{"formula": "BaBi3 (331) surface", "sg": "Pm-3m", "xc": "r2SCAN+rVV10", "work function Φ [eV]": 3.16}
{"formula": "Mn3Co4Ge (11-23) surface", "sg": "R-3m", "xc": "r2SCAN", "work function Φ [eV]": 4.24}
{"formula": "D019 Mn3Ga (0001) surface", "sg": "P6_3/mmc", "xc": "r2SCAN", "work function Φ [eV]": 4.32}
{"formula": "YPd7As2 (103) surface", "sg": "I4/mmm", "xc": "r2SCAN", "work function Φ [eV]": 4.31}
{"formula": "Ta2Co3Si (10-12) surface", "sg": "P6_3/mmc", "xc": "r2SCAN", "work function Φ [eV]": 4.12}
{"formula": "NbNi5Cu2 (112) surface", "sg": "I4/mmm", "case": "nonmagnetic calculation", "xc": "r2SCAN", "work function Φ [eV]": 4.62}
{"formula": "Gd3AlO (100) surface", "sg": "P4/mbm", "xc": "r2SCAN", "work function Φ [eV]": 2.82}
{"formula": "cubic CuIr2S4 (111) surface", "xc": "r2SCAN+rVV10", "work function Φ [eV]": 4.95}
{"formula": "BaCuGe (11-20) surface", "sg": "P-6m2", "xc": "r2SCAN", "work function Φ [eV]": 2.87}
{"formula": "Mg3Ga3Al", "sg": "Imm2", "case": "(010) surface", "xc": "r2SCAN", "work function Φ [eV]": 4.09}
{"formula": "HfTa2 (11-22) surface", "sg": "P6_3/mmc", "xc": "r2SCAN", "work function Φ [eV]": 3.88}
{"formula": "Sc5Ge3 (11-22) surface", "sg": "P6_3/mcm", "xc": "r2SCAN", "work function Φ [eV]": 3.52}
{"formula": "Ti3AlO (010) surface", "sg": "Cmcm", "xc": "r2SCAN", "work function Φ [eV]": 3.59}
{"formula": "Y2N (01-13) surface", "sg": "P-3m1", "xc": "r2SCAN+rVV10", "work function Φ [eV]": 3.10}
{"formula": "Y5BSe4 (110) surface", "sg": "I4/m", "xc": "r2SCAN", "work function Φ [eV]": 2.69}
{"formula": "Th3In2C (101) surface", "sg": "Cmmm", "xc": "r2SCAN", "work function Φ [eV]": 3.32}